AmO2 (Fm-3m) by PBEsol → largest local magnetic moment (spin contribution) 4.740 μ_B
strontium ruthenium iron oxide (SrRuFeO6) (P312) by rev-vdW-DF2 (remark: doubtful: the run may have ended in a false, metastable or unconverged electronic or spin state) → largest local magnetic moment (spin contribution) 0.000 μ_B
rubidium vanadium fluoride (Rb2VF4) (I4/mmm), spin-parallel state by LDA → largest local magnetic moment (spin contribution) 2.623 μ_B
lithium neptunium oxide (Li3NpO4) (Fmmm) by HSE06 → largest local magnetic moment (spin contribution) 1.734 μ_B